Simulation summary

hexagonal TiNbSi in P6̄2m, #189 by DFT-LDA → theoretical bandgap 0.0 eV
hexagonal TlBr in P6₃/mmc, #194 by WC (remark: doubtful: it includes the strain energy of another functional's geometry) → formation energy from the elements -0.8 eV/atom; vs experiment: TlBr (Pm-3m): formation enthalpy -173.2 kJ/mol (298.15 K)
cubic WFe₄Zn in F4̄3m, #216, cobalt on the iron site, site fraction 1/16 by PET-OMat-S (machine-learned potential) → energy of substitution 0.0 eV
orthorhombic BeHgS₂ in Pna2₁, #33 by HSE12s → theoretical minimum vertical band gap 2.685 eV
LaRuSn in C2/m by DFT (PBEsol) → lowest optical phonon frequency at Γ (imaginary shown as negative) 74.95 cm^-1
hexagonal Zr₆Al₂P in P6̄2m, #189, neutral native zirconium interstitial, supercell size: 27 atoms, reference: pure elements by HSE06 hybrid DFT (remark: doubtful: it includes the strain energy of another functional's geometry) → formation enthalpy 2.7 eV
tetragonal Ca₅Ge₃H in I4/mcm, #140, neutral germanium-site vacancy (9-fold site), supercell size: 36 atoms, reference: pure elements by r2SCAN meta-GGA → formation enthalpy 1.3 eV
tetragonal SbH₄Br in P4/nmm, #129 by rev-vdW-DF2 → volume per atom 15 A^3/atom
orthorhombic Ag₅Cu (010) in Amm2, #38, 5.6-Å-thick slab by HSE12 → density of states within about 0.2 eV of the Fermi energy 0.292 states/eV per atom
orthorhombic BaBi₅ (100) in Immm, #71, 10.1-Å-thick slab by HSE06 hybrid DFT (remark: doubtful: it includes the strain energy of another functional's geometry) → surface energy per unit area 0.3 J m-2
YRhPdIn in F-43m, (110) surface, 9.4 Å film by DFT (PBEsol) → density of states within about 0.2 eV of the Fermi energy 0.537 states/eV per atom
rhombohedral LaPt₄CuGa₂ in R3̄m, #166 by optB88-vdW → density of states within about 0.4 eV of the Fermi energy 0.401 states/eV per atom
tetragonal AgCu (110) in P4/mmm, #123, 6.1-Å-thick slab by DFT (PBEsol) → theoretical bandgap 0.0 eV
tetragonal Ti₃Cu₄ in I4/mmm, #139, magnesium on the titanium site (10-fold site), site fraction 1/15 by r2SCAN meta-GGA → unit-cell edge length a 3.115 angstrom, c lattice constant 19.81 angstrom, average distance from the dopant site to its 10 nearest neighbors 2.660 angstrom, volume change per atom 0.206 %
LuPb2 in I4/mmm, (100) surface, 7.7 Å film by MS0 → work function 3.6 eV
monoclinic Pt₃TeS₅ in Cm, #8 by OFR2 → density of states within about 0.2 eV of the Fermi energy 0.077 states/eV per atom